Computed values

Si(100)-(2×1):H with one H bonded to each Si of every dimer, band of the symmetric C-H stretch of CH3 bonded to C (3 modes per cell) at the reacting site after the step Si-H* + Hf(NEtMe)4 → Si-Hf(NEtMe)3* + HNEtMe, 1.2 nm² supercell by r²SCAN+rVV10 (remark: not checked against measurements; this method's intensities are noisy on Si and Ge, and weak ones by twofold or more; the product may have lower forms) => out-of-plane IR intensity per cell 26 km/mol
clean GaN(0001)-2×2 with Ga adatoms, band of the Ga-H stretch of GaH bonded to three N (one mode per cell) at the reacting site after the step H2(g) → H* + H* (at an adatom and the nearest rest atom (bare Ga and bare Ga)), 1.0 nm² supercell by PBEsol (remark: not checked against measurements; the product may have lower forms; rough, from few k-points) => IR band intensity per simulation cell (sum over both field directions parallel to the surface) 0.0 km/mol